Computed values

compound	symmetry	functional	remark	E_mix (ref. Cu5Al4 and Ag5Al4, both I4/mmm) [meV/atom]
Ag3Al4Cu2	Fmm2	BEEF-vdW	doubtful: it includes the strain energy of another functional's geometry	46.39